Simulation summary

Ga6SnTe10 (space group C2) by r²SCAN+rVV10 -> density 5.58 g/cm³, energy above competing phases -5 meV/atom, cohesive energy 3.12 eV/atom; vs observed: Ga6SnTe10 (rhombohedral, R32): density 5.684 g/cm³ (X-ray diffraction)